Relaxed structures from a DFT study of Ga on Hf's site near the interface of amorphous HfO2 on amorphous In3GaZn2O8

They can include metastable forms and reference structures, such as a clean host or a free molecule. Learned potentials proposed many of the starting structures, and made any amorphous part.

A periodic cell (Ga11Hf39In30O160Zn20, charge +1), relaxed in HSE06:
260
Lattice="11 0 0 0 11 0 0 0 26.6804" pbc="T T T"
In 1.685 9.242 0.244
O 4.308 5.74 0.313
O 5.023 0.03 0.537
O 3.447 8.273 0.698
Ga 0.824 4.062 0.756
In 9.626 1.8 0.948
O 10.5 5.378 0.907
Zn 5.063 1.893 1.124
O 0.398 7.768 1.097
O 7.008 5.298 1.442
Zn 6.888 7.385 1.438
O 8.844 7.347 1.543
O 7.414 9.664 1.485
In 9.6 9.388 1.784
O 0.581 2.571 1.902
O 0.682 10.204 1.881
In 1.884 0.935 1.955
O 1.925 5.047 1.976
In 4.824 9.509 1.956
In 3.645 6.504 2.098
In 8.888 5.267 2.344
Zn 7.204 0.393 2.354
O 3.548 2.146 2.439
Ga 0.721 6.451 2.393
O 9.223 0.402 2.479
O 6.442 2.28 2.521
Zn 5.946 4.13 2.502
O 9.167 3.206 2.765
O 5.353 7.618 2.752
O 3.091 10.4 2.922
Zn 3.014 3.808 3.287
O 2.106 7.353 3.252
O 4.588 5.035 3.458
O 10.476 5.98 3.646
O 5.742 10.689 3.558
In 1.509 9.239 3.693
Zn 4.191 0.834 3.852
O 10.239 9.095 3.876
Zn 7.775 2.446 3.978
In 10.991 3.347 3.999
O 7.879 5.626 4.234
O 0.648 1.273 4.298
In 9.924 0.112 4.522
In 5.738 6.588 4.668
In 9.211 7.388 4.67
O 1.833 3.979 4.769
O 7.989 0.674 4.938
O 7.253 8.101 4.86
In 6.605 9.934 5.336
O 3.447 1.315 5.508
O 9.789 3.677 5.636
O 7.056 3.1 5.683
O 3.805 6.909 5.678
O 1.819 9.29 5.742
Ga 8.079 4.661 5.852
In 2.586 5.258 6.221
In 1.507 1.119 6.251
O 4.714 9.71 6.332
O 6.307 5.521 6.351
O 10.63 0.024 6.527
O 9.878 7.918 6.548
Ga 3.325 8.469 6.521
Ga 4.236 0.408 6.917
Zn 5.497 3.6 6.876
In 7.608 1.43 6.952
Zn 0.293 9.163 6.977
O 7.419 10.367 7.209
O 5.548 1.575 7.399
O 3.823 4.262 7.497
O 8.806 5.305 7.451
O 1.009 5.506 7.488
In 10.564 3.965 7.658
O 2.716 0.287 7.917
O 0.836 2.243 7.92
Ga 9.143 7.036 7.942
O 9.065 2.309 8.068
Zn 6.364 6.057 8.168
O 2.809 8.108 8.258
In 10.292 0.576 8.565
O 7.534 7.554 8.744
O 6.328 4.089 8.808
O 0.465 9.762 8.865
Zn 1.466 6.717 8.978
In 7.023 9.662 9.092
O 10.405 7.021 9.29
Zn 5.412 1.324 9.412
Zn 2.133 1.927 9.352
In 4.301 4.469 9.539
In 2.601 9.788 9.527
O 5.003 10.39 9.585
O 7.279 1.262 9.725
In 8.015 3.364 9.743
O 9.028 10.043 9.741
O 10.031 4.239 9.787
O 5.268 6.422 9.829
O 3.981 2.461 9.894
O 2.661 5.66 10.257
Ga 10.496 8.801 10.26
O 10.419 1.198 10.516
O 2.317 0.447 10.749
O 1.319 8.035 10.717
Ga 9.8 5.907 10.777
In 7.005 7.057 10.979
In 3.781 7.194 11.112
In 8.511 0.589 11.242
O 1.652 2.965 11.196
O 8.01 5.273 11.164
O 6.637 9.072 11.164
O 9.162 7.665 11.331
Ga 5.154 10.13 11.541
In 10.611 3.034 11.556
O 3.559 9.147 11.563
Zn 0.748 0.389 11.834
O 8.518 2.711 11.764
In 3.562 1.918 11.927
O 4.046 4.067 12.119
In 2.039 4.788 12.109
O 10.801 9.695 12.091
O 5.424 0.88 12.232
O 10.882 5.242 12.168
O 5.402 6.762 12.548
In 1.329 8.339 12.787
Zn 8.066 4.218 12.898
O 8.066 10.717 13.027
In 9.118 8.808 13.078
O 10.845 1.535 13.152
O 2.591 6.607 13.201
Ga 4.993 5.1 13.259
O 2.643 1.025 13.594
O 5.205 9.859 13.68
O 6.419 4.129 13.81
O 10.702 7.513 13.866
O 1.25 3.963 13.967
Zn 5.868 8.054 13.992
O 7.732 7.789 14.132
Hf 6.371 0.413 14.208
Zn 3.389 10.375 14.349
O 9.21 4.624 14.415
Hf 10.984 5.604 14.361
Zn 9.793 0.759 14.67
Hf 1.199 2.059 14.675
O 2.229 8.784 14.688
O 4.34 5.316 15.001
O 5.244 1.959 15.08
Hf 3.155 6.986 15.318
O 8.094 0.448 15.393
O 0.513 10.992 15.393
Zn 8.301 6.747 15.576
O 10.445 2.457 15.66
O 4.896 7.997 15.704
Hf 5.855 3.924 15.774
O 1.493 5.961 15.831
O 2.48 2.396 16.23
O 5.848 10.773 16.189
O 10.009 5.968 16.258
O 3.149 10.715 16.328
O 7.512 2.827 16.39
Hf 9.273 3.889 16.428
O 6.984 5.475 16.397
Hf 1.37 9.75 16.636
Hf 4.342 1.266 16.796
O 7.649 7.977 17.098
Hf 5.847 8.953 17.226
Hf 7.853 0.932 17.312
O 4.672 3.438 17.343
O 2.524 7.841 17.314
O 10.809 8.289 17.396
O 0.167 4.133 17.592
Hf 0.606 6.389 17.645
O 9.556 10.69 17.64
Hf 2.061 3.327 17.923
O 8.66 4.658 18.229
O 5.973 1.332 18.272
O 9.284 2.07 18.268
Hf 7.116 6.035 18.362
O 5.306 7.401 18.429
Hf 9.066 8.85 18.36
O 7.26 10.135 18.531
O 1.399 10.618 18.483
O 3.399 1.876 18.661
O 2.194 5.228 18.703
O 4.579 9.867 18.708
O 0.922 2.134 19.075
Hf 10.586 0.549 19.21
Hf 3.484 8.07 19.207
Hf 10.09 3.648 19.433
O 6.008 4.849 19.358
Hf 5.282 3.026 19.455
O 10.693 5.853 19.524
O 8.381 7.206 19.519
Ga 5.857 10.964 19.663
O 1.438 7.746 19.783
O 10.017 9.552 20.007
Hf 2.667 0.562 20.063
O 6.878 2.48 20.508
Hf 1.529 5.778 20.637
O 3.648 6.628 20.608
O 4.623 1.018 20.665
O 9.931 1.859 20.723
O 8.776 4.45 20.749
O 3.03 9.575 20.766
O 0.806 0.103 20.975
O 0.56 3.964 21.006
O 4.302 3.703 21.123
Hf 9.316 6.308 21.148
Hf 0.682 9.057 21.243
O 6.73 10.425 21.313
O 2.392 1.882 21.641
O 0.104 6.955 21.907
O 5.971 9.299 21.86
Hf 7.505 3.507 22.03
Hf 0.436 2.106 22.052
Hf 4.397 5.519 22.188
O 8.097 7.561 22.152
O 6.408 5.215 22.392
O 2.285 5.668 22.512
Hf 4.185 2.168 22.646
Hf 3.921 9.184 22.702
O 10.099 9.39 22.739
Hf 8.008 9.468 22.677
O 1.934 8.607 22.852
O 8.842 5.292 23.075
O 4.122 0.095 23.15
O 4.776 7.377 23.247
O 6.191 2.35 23.252
O 8.857 2.595 23.316
O 4.052 4.073 23.6
O 0.618 0.639 23.69
O 0.421 3.209 23.787
Hf 7.289 6.529 23.833
Hf 1.343 6.87 23.827
O 8.549 10.896 24.171
O 7.319 8.577 24.324
O 3.223 1.894 24.581
Hf 9.713 4.18 24.569
Hf 10.457 10.231 24.622
Hf 7.512 1.696 24.691
O 3.756 9.22 24.844
O 6.116 0.161 24.932
O 10.937 5.892 24.893
O 5.76 5.806 25.016
O 2.806 6.305 25.03
O 0.553 8.499 25.213
Hf 4.111 0.162 25.288
Hf 1.15 1.88 25.255
O 8.03 3.488 25.518
O 8.439 6.178 25.488
Hf 3.83 4.297 25.575
Hf 4.48 7.373 25.609
O 10.806 0.548 26.135
Hf 7.282 9.888 26.106
O 10.591 3.095 26.2
O 9.281 9.149 26.203
O 2.134 3.51 26.267
Zn 6.733 4.656 26.331
O 5.26 3.151 26.367
Hf 10.026 7.103 26.352
O 2.35 0.303 26.494
O 7.95 0.931 26.614
O 6.018 8.305 26.578

A periodic cell (Ga11Hf39In30O160Zn20, charge +1), relaxed in HSE06:
260
Lattice="11 0 0 0 11 0 0 0 26.6804" pbc="T T T"
O 4.311 5.715 0.328
In 1.698 9.208 0.257
O 5.032 0.009 0.536
Ga 0.836 4.041 0.749
O 3.463 8.247 0.703
In 9.638 1.787 0.943
O 10.507 5.352 0.913
Zn 5.073 1.872 1.121
O 0.406 7.738 1.1
O 7.012 5.272 1.444
Zn 6.894 7.357 1.45
O 8.849 7.321 1.541
O 7.426 9.647 1.496
In 9.61 9.367 1.789
In 1.893 0.915 1.938
O 0.586 2.547 1.888
O 0.691 10.182 1.881
O 1.929 5.022 1.981
In 4.839 9.493 1.96
In 3.65 6.481 2.112
Zn 7.217 0.382 2.357
O 3.553 2.131 2.432
In 8.891 5.252 2.351
Ga 0.726 6.426 2.399
O 9.235 0.389 2.476
O 6.449 2.268 2.518
Zn 5.944 4.116 2.514
O 9.175 3.193 2.769
O 5.359 7.6 2.758
O 3.098 10.382 2.917
Zn 3.017 3.783 3.299
O 2.108 7.335 3.255
O 4.589 5.018 3.473
O 5.749 10.68 3.556
O 10.478 5.965 3.653
In 1.515 9.224 3.695
Zn 4.193 0.818 3.848
O 10.243 9.084 3.877
Zn 7.777 2.442 3.979
In 10.991 3.344 4.003
O 7.878 5.626 4.236
O 0.648 1.276 4.296
In 9.929 0.108 4.52
In 5.74 6.587 4.678
In 9.214 7.381 4.677
O 1.833 3.973 4.777
O 7.993 0.673 4.937
O 7.256 8.098 4.868
In 6.61 9.933 5.34
O 3.449 1.321 5.496
O 9.787 3.683 5.639
O 7.052 3.105 5.679
O 3.805 6.915 5.68
O 1.818 9.288 5.74
Ga 8.077 4.663 5.856
In 1.506 1.137 6.247
In 2.58 5.266 6.224
O 4.713 9.718 6.33
O 6.306 5.525 6.362
O 10.631 0.035 6.524
Ga 3.326 8.477 6.522
O 9.877 7.931 6.55
Ga 4.234 0.419 6.909
In 7.604 1.438 6.949
Zn 5.492 3.613 6.882
Zn 0.293 9.176 6.979
O 7.413 10.378 7.212
O 5.544 1.588 7.397
O 8.805 5.323 7.447
O 3.817 4.277 7.503
O 1.004 5.524 7.49
In 10.559 3.983 7.66
O 2.712 0.304 7.908
O 0.831 2.261 7.914
Ga 9.135 7.055 7.944
O 9.056 2.323 8.069
Zn 6.364 6.072 8.182
O 2.805 8.126 8.258
In 10.29 0.594 8.561
O 7.526 7.571 8.746
O 6.319 4.109 8.813
O 0.46 9.783 8.862
Zn 1.463 6.739 8.981
In 7.015 9.678 9.096
Zn 2.129 1.948 9.343
O 10.394 7.043 9.296
Zn 5.401 1.339 9.408
In 4.293 4.496 9.545
In 2.598 9.806 9.526
O 4.99 10.407 9.589
O 7.267 1.274 9.728
In 8.004 3.376 9.744
O 9.022 10.063 9.737
O 10.014 4.26 9.786
O 3.976 2.485 9.891
O 5.264 6.443 9.854
O 2.658 5.69 10.259
Ga 10.487 8.825 10.259
O 10.411 1.223 10.511
O 2.307 0.471 10.736
O 1.314 8.066 10.71
Ga 9.782 5.93 10.777
In 6.993 7.083 11.002
In 3.776 7.216 11.145
In 8.509 0.606 11.24
O 1.643 2.994 11.185
O 7.996 5.294 11.174
O 6.635 9.102 11.165
O 9.145 7.688 11.338
Ga 5.149 10.15 11.546
In 10.6 3.059 11.552
O 3.55 9.176 11.579
Zn 0.743 0.413 11.831
O 8.504 2.729 11.762
In 3.548 1.947 11.917
O 4.044 4.098 12.121
In 2.03 4.812 12.105
O 10.788 9.721 12.085
O 5.405 0.902 12.244
O 10.875 5.271 12.159
O 5.407 6.808 12.587
In 1.314 8.361 12.777
Zn 8.046 4.231 12.902
O 8.053 10.744 13.028
O 10.829 1.563 13.143
In 9.102 8.836 13.083
O 2.592 6.634 13.181
Ga 4.983 5.136 13.266
O 2.609 1.047 13.563
O 5.205 9.879 13.698
O 6.405 4.166 13.834
O 10.689 7.546 13.856
O 1.235 3.985 13.957
Zn 5.853 8.08 14.086
Hf 6.358 0.444 14.209
O 7.725 7.851 14.182
Hf 10.961 5.634 14.344
Zn 3.375 10.401 14.292
O 9.214 4.621 14.399
Zn 9.778 0.786 14.653
Hf 1.18 2.09 14.666
O 2.22 8.802 14.675
O 4.329 5.357 15.006
O 5.231 1.993 15.106
Hf 3.141 7.018 15.331
O 8.076 0.521 15.374
O 0.472 10.991 15.381
O 10.44 2.474 15.667
Zn 8.281 6.858 15.659
Hf 5.836 3.972 15.791
O 1.467 5.982 15.803
O 4.857 8.054 15.791
O 2.479 2.418 16.208
O 9.981 6.019 16.234
O 3.12 10.765 16.242
O 5.871 10.81 16.217
O 7.5 2.891 16.384
Hf 9.268 3.931 16.41
O 6.947 5.545 16.417
Hf 1.378 9.768 16.596
Hf 4.315 1.274 16.797
O 7.601 8.072 17.188
Hf 7.82 0.985 17.292
O 2.453 7.808 17.297
Hf 5.75 9.066 17.349
O 4.601 3.53 17.362
O 10.772 8.309 17.426
O 0.164 4.189 17.549
Hf 0.593 6.411 17.632
O 9.487 10.704 17.656
Hf 2.051 3.358 17.892
O 5.954 1.44 18.22
O 8.671 4.706 18.211
O 9.252 2.095 18.266
Hf 7.108 6.081 18.382
Hf 9.065 8.871 18.406
O 1.396 10.65 18.432
O 5.309 7.408 18.505
O 4.286 9.84 18.547
O 3.377 1.897 18.66
O 2.19 5.249 18.693
O 7.194 10.279 18.721
O 0.856 2.192 18.994
Hf 10.602 0.561 19.181
Hf 3.451 8.045 19.182
Hf 5.219 3.066 19.39
Hf 10.114 3.652 19.398
O 6.092 4.805 19.404
O 10.695 5.836 19.534
O 8.396 7.202 19.548
O 1.416 7.748 19.8
Hf 2.771 0.436 20.002
Ga 6.307 0.45 19.964
O 10.019 9.58 20.041
O 6.894 2.271 20.45
Hf 1.535 5.771 20.644
O 3.629 6.577 20.622
O 4.662 1.004 20.652
O 9.967 1.825 20.72
O 8.767 4.389 20.728
O 3.083 9.505 20.791
O 0.883 0.074 20.918
O 0.584 3.943 20.993
O 4.346 3.679 21.123
Hf 9.323 6.256 21.155
Hf 0.692 9.048 21.267
O 2.443 1.832 21.573
O 6.798 10.627 21.628
O 0.106 6.922 21.922
O 6.065 9.381 21.858
Hf 0.501 2.076 22.006
Hf 7.506 3.439 21.997
Hf 4.401 5.495 22.193
O 8.101 7.507 22.163
O 6.419 5.138 22.4
O 2.288 5.626 22.525
Hf 4.18 2.135 22.639
Hf 3.973 9.146 22.694
Hf 8.061 9.411 22.728
O 10.143 9.35 22.765
O 1.97 8.571 22.859
O 4.139 0.06 23.143
O 8.846 5.24 23.057
O 6.195 2.306 23.216
O 4.86 7.344 23.21
O 8.825 2.569 23.294
O 4.051 4.036 23.598
O 0.646 0.606 23.676
O 0.415 3.165 23.758
Hf 7.287 6.476 23.826
Hf 1.356 6.843 23.827
O 8.584 10.86 24.212
O 7.356 8.526 24.357
O 3.224 1.853 24.57
Hf 9.719 4.152 24.558
Hf 10.495 10.211 24.643
Hf 7.513 1.658 24.681
O 3.797 9.178 24.835
O 6.13 0.124 24.935
O 10.95 5.859 24.894
O 5.76 5.766 25.027
O 2.839 6.288 25.017
Hf 1.163 1.865 25.235
O 0.574 8.469 25.224
Hf 4.122 0.124 25.283
O 8.04 3.446 25.51
O 8.454 6.122 25.476
Hf 3.851 4.279 25.573
Hf 4.5 7.346 25.633
O 10.829 0.539 26.136
Hf 7.305 9.865 26.118
O 10.604 3.08 26.186
O 9.306 9.124 26.221
O 2.147 3.492 26.254
Zn 6.755 4.617 26.336
O 5.273 3.118 26.352
Hf 10.033 7.069 26.355
O 2.365 0.262 26.486
O 7.96 0.911 26.616
O 6.036 8.282 26.593

A periodic cell (Ga11Hf39In30O160Zn20, net moment 1 μB), relaxed in HSE06:
260
Lattice="11 0 0 0 11 0 0 0 26.6804" pbc="T T T"
In 1.672 9.24 0.235
O 4.313 5.748 0.326
O 5.013 0.029 0.537
Ga 0.827 4.062 0.739
O 3.438 8.28 0.695
In 9.64 1.798 0.933
O 10.498 5.381 0.9
Zn 5.058 1.889 1.108
O 0.376 7.786 1.099
O 7.015 5.302 1.434
Zn 6.892 7.39 1.427
O 7.419 9.668 1.462
O 8.843 7.348 1.563
In 9.593 9.39 1.773
In 1.892 0.936 1.931
O 0.582 2.571 1.895
In 4.826 9.507 1.946
O 0.679 10.215 1.879
O 1.918 5.051 1.967
In 3.639 6.516 2.096
Zn 7.201 0.407 2.299
In 8.887 5.267 2.344
O 3.546 2.15 2.434
Ga 0.709 6.454 2.377
O 9.222 0.407 2.475
O 6.432 2.284 2.516
Zn 5.925 4.133 2.458
O 9.166 3.208 2.773
O 5.352 7.621 2.755
O 3.09 10.404 2.92
O 2.092 7.356 3.244
Zn 3.008 3.815 3.276
O 4.587 5.036 3.45
O 5.749 10.697 3.542
O 10.478 5.976 3.645
In 1.503 9.245 3.682
Zn 4.192 0.835 3.845
O 10.236 9.101 3.874
Zn 7.759 2.442 3.97
In 10.988 3.355 3.999
O 7.881 5.63 4.24
O 0.639 1.286 4.309
In 9.92 0.119 4.516
In 5.74 6.584 4.663
In 9.21 7.392 4.661
O 1.834 3.986 4.765
O 7.987 0.679 4.942
O 7.251 8.102 4.864
In 6.603 9.94 5.322
O 3.445 1.313 5.505
O 9.793 3.685 5.644
O 7.056 3.101 5.685
O 3.8 6.908 5.671
O 1.812 9.294 5.734
Ga 8.08 4.661 5.854
In 2.584 5.257 6.224
In 1.502 1.113 6.254
O 4.71 9.711 6.321
O 6.303 5.523 6.355
O 10.621 0.022 6.529
O 9.877 7.911 6.545
Ga 3.319 8.472 6.51
Ga 4.234 0.408 6.915
Zn 5.498 3.602 6.881
In 7.605 1.427 6.952
Zn 0.288 9.163 6.975
O 7.406 10.365 7.207
O 5.545 1.575 7.405
O 3.823 4.265 7.501
O 8.798 5.303 7.459
O 1.009 5.5 7.495
In 10.56 3.963 7.667
O 2.714 0.282 7.915
O 0.833 2.238 7.925
Ga 9.137 7.036 7.942
O 9.059 2.304 8.073
Zn 6.362 6.055 8.177
O 2.8 8.108 8.245
In 10.287 0.572 8.573
O 7.53 7.555 8.745
O 6.326 4.084 8.814
O 0.461 9.759 8.863
Zn 1.466 6.716 8.985
In 7.019 9.662 9.096
O 10.397 7.015 9.291
Zn 5.408 1.316 9.422
Zn 2.124 1.922 9.362
In 4.299 4.465 9.548
In 2.604 9.78 9.53
O 5 10.385 9.589
O 7.277 1.252 9.737
O 9.025 10.042 9.744
In 8.01 3.355 9.753
O 10.024 4.231 9.794
O 5.268 6.417 9.842
O 3.975 2.455 9.897
O 2.658 5.655 10.26
Ga 10.493 8.797 10.262
O 10.411 1.197 10.524
O 2.307 0.441 10.748
O 1.311 8.03 10.712
Ga 9.794 5.902 10.781
In 7.003 7.058 10.997
In 3.781 7.176 11.143
O 1.645 2.958 11.202
O 8.005 5.269 11.174
O 6.642 9.077 11.167
In 8.508 0.581 11.261
O 9.158 7.662 11.334
O 3.555 9.139 11.548
In 10.602 3.029 11.579
Ga 5.152 10.122 11.559
Zn 0.745 0.388 11.849
O 8.506 2.707 11.772
In 3.558 1.91 11.935
O 4.046 4.065 12.119
In 2.034 4.779 12.116
O 10.799 9.689 12.088
O 5.419 0.879 12.236
O 10.878 5.236 12.168
O 5.411 6.759 12.563
In 1.328 8.334 12.784
Zn 8.051 4.211 12.915
In 9.121 8.802 13.088
O 8.078 10.716 13.057
O 10.823 1.523 13.163
O 2.605 6.607 13.177
Ga 4.989 5.096 13.27
O 2.625 1.009 13.59
O 5.201 9.848 13.666
O 6.405 4.12 13.83
O 10.702 7.505 13.858
O 1.241 3.953 13.968
Zn 5.867 8.05 14.03
O 7.733 7.772 14.125
Hf 6.365 0.406 14.239
O 9.212 4.606 14.415
Hf 10.974 5.596 14.368
Zn 3.393 10.372 14.365
Zn 9.766 0.757 14.708
Hf 1.182 2.046 14.689
O 2.228 8.778 14.676
O 4.326 5.317 15.001
O 5.245 1.949 15.095
Hf 3.157 6.995 15.329
O 8.063 0.471 15.439
O 0.489 10.978 15.405
Zn 8.29 6.767 15.604
O 10.438 2.455 15.667
O 4.888 7.996 15.726
Hf 5.835 3.921 15.8
O 1.484 5.968 15.821
O 2.451 2.361 16.239
O 5.819 10.732 16.171
O 9.999 5.971 16.253
O 3.145 10.693 16.334
O 7.507 2.852 16.399
Hf 9.271 3.89 16.443
O 6.967 5.484 16.397
Hf 1.367 9.741 16.647
Hf 4.349 1.249 16.821
O 7.638 7.992 17.105
O 4.579 3.453 17.32
O 2.511 7.835 17.306
Hf 5.832 8.978 17.28
Hf 7.808 0.966 17.374
O 10.795 8.293 17.395
O 0.182 4.154 17.587
Hf 0.604 6.392 17.649
O 9.502 10.7 17.692
Hf 2.094 3.332 17.922
O 5.962 1.37 18.193
O 8.666 4.673 18.238
O 9.282 2.095 18.268
Hf 7.096 6.031 18.363
O 5.293 7.377 18.43
Hf 9.051 8.851 18.387
O 1.403 10.617 18.48
O 7.199 10.088 18.612
O 3.405 1.861 18.681
O 2.198 5.249 18.701
O 4.549 9.844 18.752
O 0.917 2.146 19.043
Hf 10.597 0.555 19.217
Hf 3.483 8.047 19.205
O 5.973 4.813 19.283
Hf 5.307 2.957 19.442
Hf 10.11 3.66 19.432
O 10.697 5.862 19.533
O 8.365 7.202 19.526
O 1.441 7.74 19.776
O 10.068 9.519 20.002
Ga 5.925 10.64 20.05
Hf 2.719 0.517 20.057
O 6.93 2.564 20.476
Hf 1.532 5.78 20.639
O 3.647 6.617 20.627
O 4.694 0.971 20.673
O 9.966 1.872 20.72
O 8.824 4.469 20.779
O 3.007 9.547 20.772
O 0.833 0.107 20.964
O 0.606 3.954 20.991
O 4.335 3.667 21.131
Hf 9.31 6.34 21.159
Hf 0.717 9.056 21.246
O 7.359 10.944 21.305
O 2.436 1.853 21.621
O 5.853 9.362 21.555
O 0.11 6.964 21.915
Hf 0.481 2.096 22.028
Hf 7.517 3.525 22.028
O 8.062 7.591 22.134
Hf 4.396 5.482 22.18
O 6.409 5.23 22.366
O 2.282 5.65 22.521
Hf 4.215 2.144 22.645
Hf 4.018 9.156 22.649
Hf 7.981 9.529 22.606
O 10.085 9.412 22.727
O 1.982 8.581 22.848
O 4.152 0.071 23.147
O 8.823 5.327 23.098
O 6.21 2.375 23.257
O 8.878 2.603 23.313
O 4.81 7.328 23.264
O 4.052 4.053 23.607
O 0.622 0.635 23.68
O 0.446 3.203 23.769
Hf 7.237 6.582 23.805
Hf 1.358 6.873 23.821
O 8.534 10.889 24.205
O 7.187 8.645 24.263
Hf 9.738 4.168 24.528
O 3.221 1.865 24.567
Hf 10.444 10.229 24.601
Hf 7.528 1.709 24.686
O 3.799 9.2 24.823
O 6.108 0.212 24.949
O 10.924 5.897 24.883
O 5.748 5.783 25.019
O 2.805 6.3 25.044
Hf 1.162 1.872 25.241
O 0.549 8.502 25.205
Hf 4.109 0.139 25.272
O 8.063 3.507 25.513
O 8.383 6.289 25.486
Hf 3.846 4.309 25.58
Hf 4.487 7.37 25.599
O 10.807 0.548 26.126
Hf 7.274 9.891 26.068
O 10.609 3.099 26.184
O 9.267 9.143 26.181
O 2.153 3.499 26.268
Zn 6.764 4.676 26.312
Hf 10.009 7.104 26.333
O 5.274 3.17 26.382
O 2.349 0.292 26.486
O 7.947 0.949 26.625
O 6.015 8.306 26.585
